{"compound": "BaZn2Al2", "space_group": "I4/mmm", "method": "r2SCAN", "root mean square atomic displacement (Ba, ∥ c, 298 K) [Å]": 0.092, "rms vibrational amplitude of barium in a direction perpendicular to c at 298 K [Å]": 0.091, "root mean square atomic displacement (Zn, ∥ c, 298 K) [Å]": 0.128, "rms vibrational amplitude of zinc in a direction perpendicular to c at 298 K [Å]": 0.100, "root mean square atomic displacement (Al, ∥ c, 298 K) [Å]": 0.099, "rms vibrational amplitude of aluminum in a direction perpendicular to c at 298 K [Å]": 0.112}
{"compound": "CdZnSe2", "space_group": "P3m1", "method": "r²SCAN+rVV10", "root mean square atomic displacement (Cd, ∥ c, 298 K) [Å]": 0.132, "rms vibrational amplitude of cadmium in a direction perpendicular to c at 298 K [Å]": 0.147, "root mean square atomic displacement (Zn, ∥ c, 298 K) [Å]": 0.123, "rms vibrational amplitude of zinc in a direction perpendicular to c at 298 K [Å]": 0.125, "root mean square atomic displacement (Se, ∥ c, 298 K) [Å]": 0.110, "rms vibrational amplitude of selenium in a direction perpendicular to c at 298 K [Å]": 0.119}
{"compound": "LiCo(SO4)F", "space_group": "P-1", "method": "r²SCAN+U", "u_rms(S) along a at 298 K [Å]": 0.073, "RMS atomic displacement (S, b axis, 298 K) [Å]": 0.081, "root mean square atomic displacement (S, ∥ c, 298 K) [Å]": 0.088, "u_rms(O) along a at 298 K [Å]": 0.097, "RMS atomic displacement (O, b axis, 298 K) [Å]": 0.109, "root mean square atomic displacement (O, ∥ c, 298 K) [Å]": 0.114}
{"compound": "Sr2CuZn2P3", "space_group": "P63/mmc", "method": "r2SCAN", "root mean square atomic displacement (Sr, ∥ c, 298 K) [Å]": 0.086, "rms vibrational amplitude of strontium in a direction perpendicular to c at 298 K [Å]": 0.086, "root mean square atomic displacement (Cu, ∥ c, 298 K) [Å]": 0.092, "rms vibrational amplitude of copper in a direction perpendicular to c at 298 K [Å]": 0.088, "root mean square atomic displacement (Zn, ∥ c, 298 K) [Å]": 0.098, "rms vibrational amplitude of zinc in a direction perpendicular to c at 298 K [Å]": 0.096}
{"compound": "La2NiCoO6", "space_group": "R-3", "method": "r²SCAN+U", "root mean square atomic displacement (La, ∥ c, 298 K) [Å]": 0.071, "rms vibrational amplitude of lanthanum in a direction perpendicular to c at 298 K [Å]": 0.072, "root mean square atomic displacement (Ni, ∥ c, 298 K) [Å]": 0.059, "rms vibrational amplitude of nickel in a direction perpendicular to c at 298 K [Å]": 0.061, "root mean square atomic displacement (Co, ∥ c, 298 K) [Å]": 0.054, "rms vibrational amplitude of cobalt in a direction perpendicular to c at 298 K [Å]": 0.054}
{"compound": "BaZnO2", "space_group": "Pnma", "method": "r2SCAN", "u_rms(O) along a at 298 K [Å]": 0.098, "RMS atomic displacement (O, b axis, 298 K) [Å]": 0.094, "root mean square atomic displacement (O, ∥ c, 298 K) [Å]": 0.097}
{"compound": "grossite (CaAl4O7)", "method": "r2SCAN", "u_rms(O) along a at 298 K [Å]": 0.082, "RMS atomic displacement (O, b axis, 298 K) [Å]": 0.084, "root mean square atomic displacement (O, ∥ c, 298 K) [Å]": 0.079}
{"compound": "Mn2VO5", "space_group": "C2/c", "method": "r²SCAN+U", "u_rms(O) along a at 298 K [Å]": 0.091, "RMS atomic displacement (O, b axis, 298 K) [Å]": 0.095, "root mean square atomic displacement (O, ∥ c, 298 K) [Å]": 0.102}
{"compound": "B2H6", "space_group": "P2_1/c", "method": "r²SCAN+rVV10", "u_rms(B) along a at 298 K [Å]": 0.237, "RMS atomic displacement (B, b axis, 298 K) [Å]": 0.229, "root mean square atomic displacement (B, ∥ c, 298 K) [Å]": 0.236, "u_rms(H) along a at 298 K [Å]": 0.314, "RMS atomic displacement (H, b axis, 298 K) [Å]": 0.306, "root mean square atomic displacement (H, ∥ c, 298 K) [Å]": 0.298}
{"compound": "BiTeO4", "space_group": "C2", "method": "r2SCAN", "u_rms(Bi) along a at 298 K [Å]": 0.085, "RMS atomic displacement (Bi, b axis, 298 K) [Å]": 0.089, "root mean square atomic displacement (Bi, ∥ c, 298 K) [Å]": 0.092, "u_rms(Te) along a at 298 K [Å]": 0.087, "RMS atomic displacement (Te, b axis, 298 K) [Å]": 0.072, "root mean square atomic displacement (Te, ∥ c, 298 K) [Å]": 0.074}
{"compound": "Cs2SiS3", "space_group": "C2/m", "method": "r²SCAN+rVV10", "u_rms(S) along a at 298 K [Å]": 0.172, "RMS atomic displacement (S, b axis, 298 K) [Å]": 0.160, "root mean square atomic displacement (S, ∥ c, 298 K) [Å]": 0.159}
{"compound": "Ge2P2S6", "space_group": "P21/c", "method": "r2SCAN", "u_rms(S) along a at 298 K [Å]": 0.124, "RMS atomic displacement (S, b axis, 298 K) [Å]": 0.144, "root mean square atomic displacement (S, ∥ c, 298 K) [Å]": 0.134}
{"compound": "CdSeO4·H2O", "space_group": "P21/c", "method": "r2SCAN", "u_rms(Se) along a at 298 K [Å]": 0.101, "RMS atomic displacement (Se, b axis, 298 K) [Å]": 0.094, "root mean square atomic displacement (Se, ∥ c, 298 K) [Å]": 0.115, "u_rms(O) along a at 298 K [Å]": 0.129, "RMS atomic displacement (O, b axis, 298 K) [Å]": 0.128, "root mean square atomic displacement (O, ∥ c, 298 K) [Å]": 0.142}
{"compound": "Ge(TeO3)2", "space_group": "P2_1/c", "method": "r2SCAN", "u_rms(Ge) along a at 298 K [Å]": 0.070, "RMS atomic displacement (Ge, b axis, 298 K) [Å]": 0.087, "root mean square atomic displacement (Ge, ∥ c, 298 K) [Å]": 0.082, "u_rms(Te) along a at 298 K [Å]": 0.080, "RMS atomic displacement (Te, b axis, 298 K) [Å]": 0.091, "root mean square atomic displacement (Te, ∥ c, 298 K) [Å]": 0.088}
{"compound": "alpha-GaPO4", "space_group": "P3121", "method": "r2SCAN", "root mean square atomic displacement (Ga, ∥ c, 298 K) [Å]": 0.081, "rms vibrational amplitude of gallium in a direction perpendicular to c at 298 K [Å]": 0.090, "root mean square atomic displacement (P, ∥ c, 298 K) [Å]": 0.079, "rms vibrational amplitude of phosphorus in a direction perpendicular to c at 298 K [Å]": 0.088, "root mean square atomic displacement (O, ∥ c, 298 K) [Å]": 0.107, "rms vibrational amplitude of oxygen in a direction perpendicular to c at 298 K [Å]": 0.117}
{"compound": "Pb(OH)Cl", "space_group": "C2/m", "method": "r²SCAN+rVV10", "u_rms(H) along a at 298 K [Å]": 0.139, "RMS atomic displacement (H, b axis, 298 K) [Å]": 0.257, "root mean square atomic displacement (H, ∥ c, 298 K) [Å]": 0.197, "u_rms(Cl) along a at 298 K [Å]": 0.128, "RMS atomic displacement (Cl, b axis, 298 K) [Å]": 0.146, "root mean square atomic displacement (Cl, ∥ c, 298 K) [Å]": 0.149}
{"compound": "YAu", "space_group": "Cmcm", "method": "r2SCAN", "u_rms(Y) along a at 298 K [Å]": 0.093, "RMS atomic displacement (Y, b axis, 298 K) [Å]": 0.093, "root mean square atomic displacement (Y, ∥ c, 298 K) [Å]": 0.095, "u_rms(Au) along a at 298 K [Å]": 0.107, "RMS atomic displacement (Au, b axis, 298 K) [Å]": 0.095, "root mean square atomic displacement (Au, ∥ c, 298 K) [Å]": 0.088}
{"compound": "Cs2CuMnCl6", "space_group": "P4/nmm", "method": "r²SCAN+U+rVV10", "root mean square atomic displacement (Cl, ∥ c, 298 K) [Å]": 0.139, "rms vibrational amplitude of chlorine in a direction perpendicular to c at 298 K [Å]": 0.125}
{"compound": "ScPdGa", "space_group": "Pnma", "method": "r2SCAN", "u_rms(Sc) along a at 298 K [Å]": 0.084, "RMS atomic displacement (Sc, b axis, 298 K) [Å]": 0.103, "root mean square atomic displacement (Sc, ∥ c, 298 K) [Å]": 0.101, "u_rms(Pd) along a at 298 K [Å]": 0.124, "RMS atomic displacement (Pd, b axis, 298 K) [Å]": 0.080, "root mean square atomic displacement (Pd, ∥ c, 298 K) [Å]": 0.084}
{"compound": "Li2AgSbS4", "space_group": "I-4", "method": "r2SCAN", "root mean square atomic displacement (S, ∥ c, 298 K) [Å]": 0.134, "rms vibrational amplitude of sulfur in a direction perpendicular to c at 298 K [Å]": 0.132}
{"compound": "CuAl", "space_group": "Pnma", "method": "r2SCAN", "u_rms(Cu) along a at 298 K [Å]": 0.104, "RMS atomic displacement (Cu, b axis, 298 K) [Å]": 0.074, "root mean square atomic displacement (Cu, ∥ c, 298 K) [Å]": 0.082, "u_rms(Al) along a at 298 K [Å]": 0.086, "RMS atomic displacement (Al, b axis, 298 K) [Å]": 0.084, "root mean square atomic displacement (Al, ∥ c, 298 K) [Å]": 0.091}
{"compound": "AuGaSe2", "space_group": "Cc", "method": "r²SCAN+rVV10", "u_rms(Se) along a at 298 K [Å]": 0.106, "RMS atomic displacement (Se, b axis, 298 K) [Å]": 0.113, "root mean square atomic displacement (Se, ∥ c, 298 K) [Å]": 0.116}
{"compound": "Pr3Al4Si6", "space_group": "P-3m1", "method": "r2SCAN", "root mean square atomic displacement (Pr, ∥ c, 298 K) [Å]": 0.075, "rms vibrational amplitude of praseodymium in a direction perpendicular to c at 298 K [Å]": 0.080, "root mean square atomic displacement (Al, ∥ c, 298 K) [Å]": 0.088, "rms vibrational amplitude of aluminum in a direction perpendicular to c at 298 K [Å]": 0.089, "root mean square atomic displacement (Si, ∥ c, 298 K) [Å]": 0.085, "rms vibrational amplitude of silicon in a direction perpendicular to c at 298 K [Å]": 0.083}
{"compound": "UB4O8", "space_group": "C2/c", "method": "r²SCAN+U", "u_rms(U) along a at 298 K [Å]": 0.056, "RMS atomic displacement (U, b axis, 298 K) [Å]": 0.063, "root mean square atomic displacement (U, ∥ c, 298 K) [Å]": 0.054, "u_rms(B) along a at 298 K [Å]": 0.060, "RMS atomic displacement (B, b axis, 298 K) [Å]": 0.057, "root mean square atomic displacement (B, ∥ c, 298 K) [Å]": 0.060}